At the RPBE on r2SCAN geometries level, dissolved La in Zr in P63/mmc (remark: the same calculation in r2SCAN missed its lab check on differences between solutes) shows an activation energy for vacancy-mediated diffusion at equilibrium, referenced to the most stable site of 2.46 eV.
At the r2SCAN level, Sc solute in Os in P63/mmc (remark: this method missed its lab check on differences between solutes) shows an activation energy for vacancy-mediated diffusion at equilibrium, referenced to the most stable site of 6.02 eV.